First-principles data

| formula | system | theory | remark | result |
|---|---|---|---|---|
| Ru(acac)2(CO)₂* → Ru(CH₃C(O)CHC(CH₂)O)(acac)(CO)₂* + H* step on ruthenium (0001) bearing 12.6 adsorbed Si atoms per nm² | 1.59 nm² cell, acac: acetylacetonate | harmonic transition-state theory on RPBE//rev-vdW-DF2 | the surface itself rearranges; an adsorbed state may be short-lived; the layer has a lower arrangement that the search missed; the search may have missed a lower arrangement of the layer; DFT didn't follow the whole path; may be too fast, as any rise to the separated fragments isn't counted; the reactant is unbound in this method, so this means little | decadic logarithm of the forward rate coefficient in s⁻¹ at 200 °C -7.6; decadic logarithm of the forward rate coefficient in s⁻¹ at 300 °C -4.4 |
| reaction Ir(Cp)* + O* → Ir(cyclo[CCHCHCHCH])* + OH* on Ir(100) | - | harmonic transition-state theory on r2SCAN+rVV10//rev-vdW-DF2 | the same calculation in rev-vdW-DF2 missed its lab check on barriers | log10 of the forward rate coefficient in s⁻¹ per surface site at 200 °C, for unit coverages of the reactants -2.4; log10 of the forward rate coefficient in s⁻¹ per surface site at 300 °C, for unit coverages of the reactants 0.2; log10 of the forward rate coefficient in s⁻¹ per surface site at 400 °C, for unit coverages of the reactants 1.9 |
| the reaction H2O2* → OOH* + H* on Mo(110) precovered with 2.3 (EtCp) per nm² | 1.75 nm² cell | harmonic transition-state theory on optB88-vdW//rev-vdW-DF2 | the same calculation in rev-vdW-DF2 missed its lab check on clean surfaces' barriers; an adsorbed state may be short-lived; only an estimate, as no saddle converged; may be too fast, as any rise to the separated fragments isn't counted | decadic logarithm of the forward rate coefficient in s⁻¹ at 200 °C 13.0; decadic logarithm of the forward rate coefficient in s⁻¹ at 300 °C 13.1; decadic logarithm of the forward rate coefficient in s⁻¹ at 400 °C 13.1 |
| reaction Al(EtCp)I* → Al(EtCp)* + I* on Al/Ir-terminated IrAl(110) | - | harmonic transition-state theory on r2SCAN+rVV10//rev-vdW-DF2 | the same calculation in rev-vdW-DF2 missed its lab check on barriers; an adsorbate's ring lies on the surface, and has nearly left its metal; the barrier may be far too high, as the path may not begin at the reactant's lowest pose; no saddle, as the path falls straight to the products | decadic logarithm of the forward rate coefficient in s⁻¹ at 200 °C 6.7; decadic logarithm of the forward rate coefficient in s⁻¹ at 300 °C 8.0; decadic logarithm of the forward rate coefficient in s⁻¹ at 400 °C 9.0 |
| the reaction SiH3N(CH3)2* → N(CH3)2* + SiH3* on Si-terminated NbSi2(10-12) precovered with 16.9 Nb per nm² | 1.53 nm² cell | harmonic transition-state theory on r2SCAN+rVV10//rev-vdW-DF2 | the same calculation in rev-vdW-DF2 missed its lab check on clean surfaces' barriers; the surface itself rearranges; the layer rearranges into a lower form than its reference; an adsorbed state may be short-lived; it may split as it lands; counts from the reactant's rearranged layer; the layer is metastable; only an estimate, as no saddle converged; may be too fast, as any rise to the separated fragments isn't counted | decadic logarithm of the forward rate coefficient in s⁻¹ at 200 °C 12.4; decadic logarithm of the forward rate coefficient in s⁻¹ at 300 °C 12.4; decadic logarithm of the forward rate coefficient in s⁻¹ at 400 °C 12.5 |
| the reaction Al(Me-amd)(C2H5)2* → Al(C2H5)2* + Me-amd* on Al/Ru-terminated RuAl(110) | Me-amd: N,N'-dimethylacetamidinate | harmonic transition-state theory on rev-vdW-DF2 | this method missed its lab check on barriers | decadic logarithm of the forward rate coefficient in s⁻¹ at 200 °C 10.5; decadic logarithm of the forward rate coefficient in s⁻¹ at 300 °C 11.0; decadic logarithm of the forward rate coefficient in s⁻¹ at 400 °C 11.3; log10 of the reverse rate coefficient in s⁻¹ per surface site at 300 °C, for unit coverages of the reacting species 8.8; log10 of the reactive sticking coefficient at 300 °C 0.0 |
| reaction MoCp2* + H* → Mo(Cp)* + CpH* on Si-terminated Mo3Si(110) | - | harmonic transition-state theory on optB88-vdW//rev-vdW-DF2 | the same calculation in rev-vdW-DF2 missed its lab check on barriers; an adsorbate's ring lies on the surface, and has nearly left its metal; the saddle is only one stage's, and another may be higher; DFT didn't follow the whole path | log10 of the forward rate coefficient in s⁻¹ per surface site at 200 °C, for unit coverages of the reactants 7.6; log10 of the forward rate coefficient in s⁻¹ per surface site at 300 °C, for unit coverages of the reactants 8.7; log10 of the forward rate coefficient in s⁻¹ per surface site at 400 °C, for unit coverages of the reactants 9.4 |
| MoSi₂(110) surface step MoO₂Br(a) → MoOBr(a) + O(a) (tetragonal phase, Mo/Si-terminated) | - | harmonic transition-state theory on RPBE//rev-vdW-DF2 | only an estimate, as no saddle converged | decadic logarithm of the forward rate coefficient in s⁻¹ at 200 °C 7.7; decadic logarithm of the forward rate coefficient in s⁻¹ at 300 °C 8.5; decadic logarithm of the forward rate coefficient in s⁻¹ at 400 °C 9.0; log10 of the reverse rate coefficient in s⁻¹ per surface site at 300 °C, for unit coverages of the reacting species 7.0 |
| oxygen loss from adsorbed CH₃O (CH₃O* → CH₃* + O*) on the Si/Ti-terminated C54-TiSi₂(131) slab with bulk axes a < b < c | - | harmonic transition-state theory on optB88-vdW//rev-vdW-DF2 | the same calculation in rev-vdW-DF2 missed its lab check on barriers | decadic logarithm of the forward rate coefficient in s⁻¹ at 200 °C -2.5; decadic logarithm of the forward rate coefficient in s⁻¹ at 300 °C 0.1; decadic logarithm of the forward rate coefficient in s⁻¹ at 400 °C 1.9; log10 of the reverse rate coefficient in s⁻¹ per surface site at 300 °C, for unit coverages of the reacting species -8.8 |
| reaction Ni(iPr-amd)2* → Ni(CH3CH(CH2)NC(CH3)NCH(CH3)CH3)(iPr-amd)* + H* on Al/Ni-terminated NiAl(110) precovered with 21.9 Ni per nm² | 1.64 nm² cell, iPr-amd: N,N'-diisopropylacetamidinate | harmonic transition-state theory on r2SCAN+rVV10//rev-vdW-DF2 | the same calculation in rev-vdW-DF2 missed its lab check on clean surfaces' barriers; may include the slab's own magnetism; the barrier may be far too high, as the path may not begin at the reactant's lowest pose; the surface itself rearranges; the program warned about an electronic state; may be too fast, as any rise to the separated fragments isn't counted | decadic logarithm of the forward rate coefficient in s⁻¹ at 200 °C -1.4; decadic logarithm of the forward rate coefficient in s⁻¹ at 300 °C 1.1; decadic logarithm of the forward rate coefficient in s⁻¹ at 400 °C 2.8 |
| reaction OH* → H* + O* on Ru/Si-terminated CsCl-type RuSi(110) precovered with 12.3 Si per nm² | slab cell with a surface area of 0.97 nm² | harmonic transition-state theory on r2SCAN+rVV10//rev-vdW-DF2 | the same calculation in rev-vdW-DF2 missed its lab check on clean surfaces' barriers | decadic logarithm of the forward rate coefficient in s⁻¹ at 200 °C 5.7; decadic logarithm of the forward rate coefficient in s⁻¹ at 300 °C 6.9; decadic logarithm of the forward rate coefficient in s⁻¹ at 400 °C 7.8; log10 of the reverse rate coefficient in s⁻¹ per surface site at 300 °C, for unit coverages of the reacting species -6.0 |
| reaction HfCp(NH)Cl* → HfCp(NH)* + Cl* on Hf/N-terminated HfN(100) | - | harmonic transition-state theory on r2SCAN+rVV10//rev-vdW-DF2 | the same calculation in rev-vdW-DF2 missed its lab check on barriers | decadic logarithm of the forward rate coefficient in s⁻¹ at 200 °C 5.8; decadic logarithm of the forward rate coefficient in s⁻¹ at 300 °C 7.1; decadic logarithm of the forward rate coefficient in s⁻¹ at 400 °C 7.9; log10 of the reverse rate coefficient in s⁻¹ per surface site at 300 °C, for unit coverages of the reacting species 7.6 |